[HSE06 hybrid DFT] wurtzite GaN (P63mc, hexagonal), Sc_Ga-Mn_Ga pair, charge +1, spin 3/2, about Cs symmetry, nucleus: Mn with 4 N at 1.85 to 1.96 Å, part of the defect and with the most spin (remark: transition-metal guests' couplings missed their lab check; the orbital term is left out, and may be large): isotropic part of the manganese-55 hyperfine interaction = -89.3 MHz, ⁵⁵Mn anisotropic hyperfine coupling b (A∥ = a + 2b) = 29.1 MHz
[r2SCAN+rVV10] amorphous Y2O3, one N2 molecule, at one cell's bottleneck, in a ring of 4 Y and 4 O atoms, centred 1.33 Å from the nearest atom of the undisturbed glass, closest contact N to O 2.00 Å, at the transition state (remark: a learned potential made the glass; bonds of the glass change; the gas is partly an ion, which semilocal DFT favours; a lower path may be missing): harmonic wavenumber ν̃ of the highest-frequency guest mode in a rigid glass matrix = 2220 cm-1, rigid-host harmonic frequency ω of guest mode 2 (in descending order of frequency) = 490 cm-1, 3rd largest harmonic wavenumber of the guest species with the host immobilized = 350 cm-1, 4th highest harmonic frequency of the guest (host atoms fixed) = 300 cm-1, 5th highest harmonic frequency of the guest (host atoms fixed) = 270 cm-1
[HSE06-D3(BJ)//r2SCAN+rVV10] hydroxylated monoclinic HfO2(-111), with 2.3 terminal OH and 2.3 bridging OH per nm², reaction O-H* + MoF6 → O-MoF5* + HF (first ligand exchange), 1.31 nm² cell (remark: not checked against measurements; a surface atom is also pulled from its site; other bonds change too): overall reaction energy, from separated reactants to separated products = -2.91 eV
[r2SCAN meta-GGA] amorphous Ga-Zn-O with Ga:Zn = 2:1, O atom (bonded to 2 Ga and 2 Zn; 2.82 Å from the defect) at an O vacancy (charge +2; the missing O was bonded to 2 Ga and 1 Zn; nearest metals Zn at 2.4 Å, Ga at 2.5 Å, Ga at 2.8 Å, Ga at 2.9 Å and Zn at 3.3 Å) (remark: such values missed their lab check; a learned potential made the glass): nuclear quadrupole coupling constant C_Q of ¹⁷O = -2.30 MHz, η (EFG) = 0.18
[RPBE//rev-vdW-DF2] *Mo(CH2CHCHCH2)3 → *Mo(CH2CHCHCH2)2(CH2CHCHCH) + *H on NH*-precovered Mo(110), 9.1 NH* nm⁻², surface cell area 1.75 nm² (remark: the layer has a lower arrangement that the search missed; the barrier may be too low, as DFT didn't follow the whole path; any barrier to entering the layer is left out): energy of the activated complex relative to the reactant in the gas phase = 1.93 eV
[PBEsol on r2SCAN+rVV10 geometries] free-standing (101) slab of tetragonal (P42/nmc) Hf0.5Zr0.5O2 with 6 cation layers, indexed on a 3.6 × 3.6 × 5.2 Å cell, Hf and Zr in alternate planes, bare, doped with 1 N for O and 1 F for O per 45 Å² cell, dopants in the outermost cation layer (remark: the same calculation in r2SCAN+rVV10 missed its lab check; the doped film is only metastable; the doped film is only metastable with the dopants in the middle): dopant segregation energy with respect to the film centre (negative if favourable) = -0.873 eV per N
[DFT (PBEsol)] polar orthorhombic (Pca21) ZrO2 with Nd on 6.25% of the cation sites and compensating vacancies on 1.56% of the O sites, (001) film at 0% biaxial strain, one quasi-random Zr30Nd2O63 cell, uniform polarization reversal through the tetragonal structure (remark: the same calculation in r2SCAN+rVV10 missed its lab check; real films switch at far lower fields): intrinsic coercive field from the maximum slope of the switching path, forward = 7.0 MV/cm, intrinsic E_c from the steepest slope of the path (backward) = 3.4 MV/cm
[HSE06-D3(BJ)//r2SCAN+rVV10] α-cristobalite SiO2(101) with a single-silanol surface concentration of 4.9 × 10¹⁴ cm⁻², reaction O-SiH(NMe2)(OH)* + H2O → O-SiH(OH)2* + HNMe2 (co-reactant's ligand exchange; following O-H* + SiH(NMe2)3 → O-SiH(NMe2)2* + HNMe2 and then O-SiH(NMe2)2* + H2O → O-SiH(NMe2)(OH)* + HNMe2; the grafted Si is bonded to one O of the surface), 1.63 nm² supercell: vacuum-referenced LUMO level of the slab after the step and desorption of any gaseous product = -1.44 eV
[optB88-vdW//rev-vdW-DF2] *RhH(CO)4 → *Rh(CO)4 + *H on CO*-precovered Rh(111), 6.0 CO* nm⁻², surface cell area 1.01 nm² (remark: the same calculation in rev-vdW-DF2 missed its lab check on clean surfaces' barriers; the layer rearranges into a higher form than its reference, and a lower one may exist; the clean surface was searched harder than the layer; it binds differently on the clean surface; the clean surface's value is doubtful): E_TS(covered) − E_TS(clean), both relative to the gas phase = 0.57 eV
[HSE06 ΔSCF on r2SCAN geometries] Cu2O (Pn-3m), Cl on O's site next to Na on Cu's site, charge +1, atom: Cu with 2 O at 1.98 to 1.99 Å and 4 Cu at 2.38 to 2.58 Å, 2.6 Å from the defect (remark: such values missed their lab check, which had only other elements): Cu 2p core-level shift relative to the perfect crystal = 0.33 eV
[HSE06-D3(BJ)//r2SCAN+rVV10] pristine GaP(110) surface, etch step *GaBr + HBr(g) → *GaBr-Br + H (on 1 P), where Br is shared with Ga (HBr splitting its H-Br bond; once the site has reacted with 1 HBr), 1.25 nm² surface cell (remark: not checked against measurements; a barrierless path may exist; a higher saddle may lie on the way; the product is barely a minimum; the saddle covers only a later part of the step; the saddle covers only part of the step): transition-state energy relative to the final state, E_TS − E_FS = -0.02 eV
[r2SCAN+rVV10] 4H-SiC(0001), with one OH on each top Si atom, band of the O-H stretch of hydrogen-bonded OH bonded to Hf and Si (the higher in wavenumber of 2 such; one mode per cell) at the reacting site after the step O-H* + Hf(NMe2)4 → O-Hf(NMe2)3* + HNMe2, 1.0 nm² cell (remark: an idealized termination; the product may have lower forms): average interatomic distance in the bonds that stretch = 0.976 Å, Cartesian interatomic force constant along the bond = 43.1 eV/Å², length of the H···O hydrogen bond = 2.12 Å
[HSE06 hybrid DFT] monoclinic ZrO2 (P21/c), Ge on Zr's site next to Si on Zr's site, charge +1, spin 1/2, about C1 symmetry, nucleus: O with 3 Zr at 2.12 to 2.25 Å and 1 O at 2.14 Å, with the most spin: PAW-sphere p spin population of the atom = 0.488 electrons
[r2SCAN with HSE06 band edges] ZrSiO4 (I41/amd, tetragonal), Ca_Si defect, using elemental reference phases for the atomic chemical potentials (remark: not converged with the cell's size; not checked against measurements): defect formation energy E^f for a mid-gap Fermi level = 5.40 eV, energetically most favorable charge state, Fermi level halfway between VBM and CBM = -2 e
[r2SCAN+rVV10 on rescaled rev-vdW-DF2 geometries] Nb in place of one Ru atom 3.0 Å below the Ru(10-10) surface (remark: the same calculation in rev-vdW-DF2 missed its lab check on pure metals): substitutional formation energy E_form (Nb supplied by solid niobium, Ru removed to solid ruthenium) = -0.92 eV, segregation energy ΔE_seg referenced to a like site 4.6 Å beneath the surface (negative values favour this site) = -0.28 eV
[r2SCAN meta-GGA] bulk diffusion of Te in fcc Ag (remark: this method missed its lab check): migration barrier of the Te_Ag–V_Ag complex = 0.67 eV
[HSE06 on r2SCAN geometries] GaSb (F-43m) at 6.25% Be occupancy of the Ga site (1.1×10²¹ Be atoms per cm³), regular array of uncharged dopant atoms, r2SCAN+rVV10-optimized cell of the undoped host, spin-orbit effects omitted (remark: not checked against measurements): CBM-referenced L-valley energy of the dopant-free host = 0.178 eV, dopant-induced change in the L-valley offset from the conduction band edge = -0.066 eV, energy separation of the Δ valley at 0.81 ΓX from the conduction band edge in the undoped material = 0.527 eV, change in E_valley − E_c on doping for the conduction valley at k = 0.81 ΓX = -0.097 eV
[RPBE on r2SCAN geometries] V2AlC (P63/mmc, hexagonal), Ag diffusing interstitially (remark: not checked against measurements): in-plane migration barrier, (001) plane = 0.24 eV, upper-bound activation energy for migration in three dimensions = 7.42 eV, transition-state solution energy of Ag, highest saddle, vs. elemental bulk Ag = 4.00 eV
[ωB97X-D3(BJ)] transition state of the gas-phase protolysis NiCp2 + CH3C(O)OH → Ni(CH3C(O)O)Cp + CpH, on the S = 1 surface: magnitude of the imaginary vibrational frequency = 1372 cm-1, net charge of the first reactant fragment from Hirshfeld population analysis = 0.12 e, sum of atomic spin populations over the first reactant = 1.94
[r2SCAN+rVV10] single Bi adatom at a close-packed step of W(110) (remark: this method missed its lab check on barriers; the slab's magnetism may be an artefact): migration barrier on the upper terrace, by hopping = 0.607 eV, migration barrier along the step bottom, by hopping = 0.461 eV, E_a for step descent by hopping (initial state at the upper step edge) = 0.753 eV, step-edge (Ehrlich–Schwoebel) barrier for interlayer hopping, descent saddle minus terrace saddle = 0.426 eV
[TASK] silicon on the gallium site near the interface of Al2O3 on cation-terminated In0.5Ga0.5As(001), 3.7 Å beneath interface 1 in In0.5Ga0.5As, upper cation-terminated (001) In0.5Ga0.5As–Al2O3 interface (remark: one site in one model; one charge is only metastable; includes a wider rearrangement of the stack; the same calculation in HSE06 missed its lab check): E(+1/0) − E_V, with E_V of In0.5Ga0.5As = 0.95 eV, E(+1/-1) − E_V, with E_V of In0.5Ga0.5As = 1.03 eV, E(0/-1) − E_V, with E_V of In0.5Ga0.5As = 1.11 eV
[r2SCAN meta-GGA] zinc blende InP (F-43m, cubic), P_In-Be_In pair, charge -1, Cs symmetry, local vibrational mode: the 12th highest of 13 found about its light atoms, in a phonon gap (remark: further local modes may be missing; the cell may be too small): E_kin(atom)/E_kin(mode) for one P at 2.90 Å from the defect P = 0.28, fraction of the mode's kinetic energy localized on the defect's P atom = 0.11, largest single-atom fractional contribution to the kinetic energy of the mode among 3 nearby indium atoms = 0.10, fractional contribution of a nearby indium atom to the kinetic energy of the mode (2nd highest of 3 such contributions) = 0.09, modal KE fraction (nearby In, 3rd highest value of 3) = 0.09, kinetic-energy fraction of the mode carried by the higher-contributing of 2 P atoms 2.32 Å from the defect's P = 0.07
[DD-PBE0 on HSE06 geometries] wurtzite AlN (P63mc), Sc on Al's site next to Ti on Al's site, charge -1, spin 1, about Cs symmetry, nucleus: Al with 4 N at 1.84 to 1.90 Å, 3.18 Å from the atom with the most spin, mean of 2 alike (remark: the isotropic part lacks core polarization): a_iso(²⁷Al) = 10.2 MHz, b(²⁷Al) = (A_∥ − A_iso)/2 = 0.77 MHz
[HSE06 hybrid DFT] V_N–2H complex near the interface of Si3N4 on the polar Al0.25Ga0.75N faces, within amorphous Si3N4, 1.2 Å from interface 1 (Al0.25Ga0.75N (0001), metal face, against Si3N4) (remark: one site in one model; a metastable level; the defect moves or rebonds away from this site; this method missed its lab check): E(+3/+2) − E_V, with E_V of Al0.25Ga0.75N = 2.08 eV